orthorhombic La2Se2HI (No. 25)
functional: MACE-MPA-0+D3(BJ) (machine-learned potential)
remark: without LO-TO splitting
highest Γ-point phonon frequency: 1171 1/cm